Hf2Ir [I4/mmm] by MACE-MPA-0 (machine-learned potential) → stiffness matrix element C44 75.83 GPa, Poisson's ratio νH in the Hill approximation 0.344, longitudinal sound speed in the polycrystalline material 4.114 km/s, transverse wave speed cT in a polycrystalline solid 2.005 km/s, θD from elastic constants 251.9 K
La2Si2O7 [P1] by HSE06 → calculated largest energy gap near the Fermi level 6.178 eV, calculated highest occupied to lowest unoccupied eigenvalue gap 6.178 eV
V3PO7 (11-20) surface [R3m], thickness t = 8.0 Å by r²SCAN+D3(BJ)-ATM → maximum site-projected spin moment 1.641 μ_B
SnInSc4C2 [P-6m2], La substituting for Sc (LaSc) (site 1 of 2), substitution level 1/16 by mBEEF → D(E) averaged from about 0.4 eV below to about 0.4 eV above EF 0.381 states/eV per atom
Os2PuSi2 (100) surface [I4/mmm], thickness t = 4.1 Å by r2SCAN (remark: doubtful) → magnetic moment 0.7 μB/atom
Ni5AsTe2, Bi substituting for As (BiAs) in a sheet, substitution level 1/4 by LDA → substitution energy 1.4 eV
W7Nb [P4/mmm], Hf substituting for Nb (HfNb), substitution level 1/4 by r2SCAN → D(E) averaged from about 0.4 eV below to about 0.4 eV above EF 0.377 states/eV per atom
Zn8NbZr2Hf [Cm], neutral vacant Zr site (VZr) (next to 1 Nb, 12 Zn and 3 Zr), supercell size: 36 atoms, reference: pure elements by vdW-DF3-opt1 (remark: doubtful: it includes the strain energy of another functional's geometry) → formation enthalpy 2.1 eV
LaIr2Zn2B [P4/mmm], neutral Zn-on-B antisite, 24-atom cell by PBEsol → D(E) averaged from about 0.4 eV below to about 0.4 eV above EF 0.332 states/eV per atom
Sn2Pb2MgS5 (11-20) surface [R3m], thickness t = 6.0 Å by r²SCAN+SOC (remark: doubtful: it includes the strain energy of another functional's geometry) → E_surf 0.4 J/m2
Cs5Hg19 [I4/m], Au substituting for Hg (4-fold site), 1 in 19 by PBEsol → D(E) averaged from about 0.4 eV below to about 0.4 eV above EF 0.357 states/eV per atom
beta-rubidium silanide (100) surface, thickness t = 13.8 Å by HSE06 → ionization potential 4.9 eV
HgCu2GeS2Te2 [Fmm2], Mg substituting for Cu (MgCu), substitution level 1/8 by PET-MAD-S 1.6 (machine-learned potential) → substitution energy -1.6 eV
CaCsCO3F [P-62m] by PBEsol+D3(BJ) → calculated largest energy gap near the Fermi level 4.643 eV, calculated highest occupied to lowest unoccupied eigenvalue gap 4.643 eV
ordered Ga0.5Al0.5P (11-20) surface [R-3m], thickness t = 3.8 Å by r²SCAN+rVV10 → EA 4.4 eV
RhFe2Ti, (110) slab, thickness ~8 Å, Mn replacing the outermost Fe atoms by PBEsol (remark: doubtful) → magnetic moment 1.3 μB/atom